First-principles data

crystal	system	method	remark	result
otherwise H-covered 2×1 Ge(001) under an in-plane strain of −1.5%	reaction Cl* + H* → HCl(g) (recombinative desorption) at neighbouring atoms of two dimers in one row (Ge-Cl and Ge-H), 2.48 nm² supercell	RPBE//r²SCAN+rVV10	r2SCAN+rVV10 missed its lab check on barriers; no saddle was found	energy barrier 1.64 eV; max(E_j − E_i) over all states i and later states j of the reaction path, including the desorbed state 1.91 eV
α-cristobalite SiO2(101) at 4.9 NH2/nm²	etch step (*O)SiF3 + HCl(g) → *OH + SiClF3(g) (HCl breaking the last Si-O back bond; once the site has reacted with 2 HF), cell area 1.63 nm²	r²SCAN+rVV10	this method missed its lab check on barriers; a higher saddle may lie on the way; a proton is already shared or passed in the adsorbed state; the surface is metastable, as it has a lower form	ΔE‡ relative to the adsorbed reactants 1.79 eV
(2×1) Si(100) with one chlorine atom chemisorbed on each atom of the surface dimers	etch step (*O)2(*SiCl)SiCl + Cl2(g) → (*O)2SiCl2 + *SiCl2 (Cl2 breaking the Si-Si dimer bond; O inserted in two of its back bonds), cell area 1.18 nm²	RPBE//r²SCAN+rVV10	r2SCAN+rVV10 missed its lab check on barriers; a lower path may exist	ΔE‡ relative to the adsorbed reactants 1.30 eV; relative TS energy (separated reactants = 0) 1.39 eV; backward barrier 2.64 eV; overall barrier height (largest energy of any state relative to any preceding state) 1.39 eV
(100) surface of Si0.5Ge0.5 in the 2×1 reconstruction with one H at each end of every dimer	etch step (*Si)Ge(OH)3 + H2O(g) → *SiH + Ge(OH)4(g) (H2O breaking the last Ge-Si back bond; once the site has reacted with 2 H2O), initial d(Ge-O) = 1.78, 1.79, 1.80 Å and d(Ge-Si) = 2.39 Å at the reacting Ge, 2.39 Å bond broken, cell area 1.22 nm²	HSE06-D3(BJ)//r²SCAN+rVV10	r2SCAN+rVV10 missed its lab check on barriers; a lower path may exist; one random arrangement of the alloy	ΔE‡ relative to the adsorbed reactants 1.99 eV; relative TS energy (separated reactants = 0) 1.55 eV
(0001)-oriented β-Si3N4 covered by NH2 and NH species at respective areal densities of 6.0 and 6.0 per nm²	etch step (*N)2(*NH)TiF + HF(g) + H2O(g) → (*N)2TiF2···*NH2 + H2O(g) (HF adding across the Ti-N back bond (to *NH), with H2O as the proton's relay; Ti in place of the reacting Si atom), cell area 1.50 nm²	RPBE//r²SCAN+rVV10	r2SCAN+rVV10 missed its lab check on barriers; a lower path may exist	ΔE‡ relative to the adsorbed reactants 1.24 eV; reverse activation barrier measured from an intermediate state 0.83 eV
hydrogen-covered germanium (001) 2×1 surface	reaction GeH4(g) + H* → GeH3* + H2(g) (exchange with a surface group; the molecule's Ge atom gives one of its own H atoms to the leaving group, and takes the surface's) at a surface Sn atom next to Ge, 2.56 nm² supercell	RPBE//r²SCAN+rVV10	not checked against measurements	forward reaction barrier from the adsorbed state 1.99 eV; saddle-point energy relative to the separated reactants 2.17 eV; max(E_j − E_i) over all states i and later states j of the reaction path, including the desorbed state 2.17 eV
amorphous Si2N2O with 1.7 NH2, 3.4 OH and 3.4 NH per nm²	reaction NH2* + N2H4 → NHNH2* + NH3 (surface group's replacement), cell area 1.18 nm²	rev-vdW-DF2//r²SCAN+rVV10	not checked against measurements; its edge-sharing tetrahedra may be unusually reactive; one patch of a glass that a learned potential made	barrier height ΔE‡ referenced to the adsorbed reactant state 1.39 eV; relative energy of the TS (separated reactants = 0) 0.46 eV; reverse barrier height measured from the adsorbed product state 1.08 eV
diamond (110) face with all other surface sites capped by H atoms	reaction C2H4(g) → C2H4* (addition to dangling bonds; one C atom bonds to the bare site) at a bare C atom, adjacent C-H group, surface supercell of 1.07 nm²	ωB97M-V//r²SCAN+rVV10	r2SCAN+rVV10 missed its lab check on barriers	forward reaction barrier from the adsorbed state 0.70 eV; saddle-point energy relative to the separated reactants 0.45 eV; reverse activation barrier E_a(rev) 0.56 eV; energetic span δE, max(E_j − E_i) with state j after state i 0.70 eV
4H-SiC(000-1), with one H on each top C atom	etch step (*Si)3CH + CF3(g) → (*Si)3C• + CHF3(g) (CF3• taking H), 0.98 nm² cell	rev-vdW-DF2//r²SCAN+rVV10	r2SCAN+rVV10 missed its lab check on barriers; on the hexagonally stacked one of this polytype's two terraces; semilocal DFT tends to lower or remove radicals' barriers	ΔE‡ relative to the adsorbed reactants 0.04 eV; relative TS energy (separated reactants = 0) -0.14 eV; activation energy of the reverse reaction starting from the adsorbed products 0.44 eV; max(E_later − E_earlier) over all pairs of states on the reaction pathway, desorption included 0.31 eV
GeO2 (amorphous)	reaction Ge-O + CH3OH → Ge-OCH3 + H-O of one molecule with one Ge-O bond, breaking one 1.77 Å bond, chosen for its low saddle-point energy, between an attacked Ge with 4 O ligands and a leaving O linking 2 Ge at an angle of 124°	rev-vdW-DF2 on r²SCAN+rVV10 geometries	barely checked against measurements; a learned potential made the glass; other bonds change too; probably about 0.2 eV too low, to judge by coupled cluster on molecules; includes the molecule's move from another atom, where it may react more easily	E_TS − E(lowest state of the molecule beside the bond) 0.73 eV
clean bixbyite In2O3(111)	ligand transfer O* + SOBr2 → O-SOBr* + Br*, which hands Br to a top In atom (originally bonded to 5 O), 1.78 nm² supercell	RPBE//r²SCAN+rVV10	not checked against measurements; the barrier may be largely the molecule's release from another site	intrinsic barrier from the adsorbed state 0.50 eV; transition-state energy vs. reactants at infinite separation 0.49 eV; barrier height for the reverse reaction 0.68 eV
InGaZnO4 (amorphous)	reaction Zn-O + CH3OH → Zn-OCH3 + H-O of one molecule with one Zn-O bond, at one 1.97 Å bond of the attacked ZnO4 unit, selected for low transition-state energy, the leaving O bound to 2 Zn and 2 In at 84°, 113° and 166° from the bond	r²SCAN+rVV10	barely checked against measurements; a learned potential made the glass; other bonds change too; probably about 0.2 eV too low, to judge by coupled cluster on molecules; the search is unsure in glasses with a metal; the highest of 2 saddles; includes the molecule's move from another atom, where it may react more easily; a higher saddle may lie on the way	E_TS − E(lowest state of the molecule beside the bond) 0.01 eV
bare (0001) surface of α-Al2O3	etch step COF2(g) → COF (on 1 Al and 1 O) + F (on 1 Al), with the surface's Al-Al, Al-O and Al-O parted (COF2 breaking its C-F bond), cell area 1.37 nm²	r²SCAN+rVV10	not checked against measurements; a higher saddle may lie on the way; a lower path may exist	ΔE‡ relative to the adsorbed reactants 0.43 eV; relative TS energy (separated reactants = 0) -0.53 eV; backward barrier 2.30 eV
Ta(110) with 4.9 Cl per nm² on its terrace	etch step *TaCl2 + *Cl → TaCl3(g) (the Ta is an adatom, and takes Cl from the terrace), 1.23 nm² cell	rev-vdW-DF2//r²SCAN+rVV10	not checked against measurements; a higher saddle may lie on the way	reaction barrier 0.45 eV; largest cumulative energy rise from any state to a later one on the reaction and desorption pathway 4.85 eV
unmodified anatase TiO2(001)	etch step CH3Cl(g) → CH3 (on 1 O) + Cl (on 1 Ti), with the surface's Ti-O parted (CH3Cl breaking its C-Cl bond), 1.28 nm² supercell	RPBE//r²SCAN+rVV10	not checked against measurements; the surface is metastable, as it has a lower form	intrinsic barrier from the adsorbed state 0.93 eV; transition-state energy vs. reactants at infinite separation 0.95 eV; barrier height for the reverse reaction 1.69 eV
otherwise clean GaAs(001)-c(4×4)α	reaction AsH2C(CH3)3(g) + Cl* → AsHC(CH3)3* + HCl(g) (exchange with a surface group; the molecule's H atom bonds to the surface group's Cl atom, and the rest of the molecule stays on the surface) at a surface Ga atom, a neighbouring As bears H, the dimer is the middle one of its block, 1.28 nm² cell	RPBE//r²SCAN+rVV10	not checked against measurements; the barrier may be largely the molecule's release from another site	forward reaction barrier from the adsorbed state 1.64 eV; saddle-point energy relative to the separated reactants 1.53 eV
amorphous Nb2O5	reaction Nb-O + H2S → Nb-SH + H-O of one molecule with one Nb-O bond, at one 2.01 Å bond picked as typical, with the attacked Nb bonded to 5 O, and the leaving O to 2 Nb at an angle of 141° to the bond	PBE0-D3(BJ) on r²SCAN+rVV10 geometries	barely checked against measurements; a learned potential made the glass; other bonds change too; probably about 0.2 eV too low, to judge by coupled cluster on molecules; the search is unsure in glasses with a metal; includes the molecule's move from another atom, where it may react more easily; the attacked bond doesn't fully break	E_TS − E(lowest state of the molecule beside the bond) 1.06 eV
LiF(100)	ligand transfer F* + Zn(C2H5)2 → C2H5* + ZnF(C2H5), which hands C2H5 to a top Li atom (originally bonded to 5 F), 1.18 nm² cell	ωB97M-V//r²SCAN+rVV10	r2SCAN+rVV10 missed its lab check on barriers; no saddle was found	intrinsic barrier from the adsorbed state 2.99 eV
clean (10-10) facet of wurtzite-structure ZnO	ligand transfer O* + WOF4 → O-WOF3* + F*, which hands F to a top Zn atom (originally bonded to 3 O), 1.34 nm² supercell	RPBE//r²SCAN+rVV10	not checked against measurements; a higher saddle may lie on the way	intrinsic barrier from the adsorbed state 0.48 eV; transition-state energy vs. reactants at infinite separation -0.58 eV; barrier height for the reverse reaction 0.25 eV
chlorinated m-HfO2(-111) with 9.2 Cl/nm²	ligand transfer Cl* + Htfac → tfac* + HCl (tfac = trifluoroacetylacetonate), which hands tfac to a top Hf atom (originally bonded to 4 O and 3 Cl), 1.31 nm² supercell	r²SCAN+rVV10	this method missed its lab check on barriers; a higher saddle may lie on the way; a lower path may exist; includes the strain of a crowded layer	intrinsic barrier from the adsorbed state 1.43 eV; transition-state energy vs. reactants at infinite separation 0.88 eV; largest cumulative energy rise from any state to a later one on the reaction and desorption pathway 1.43 eV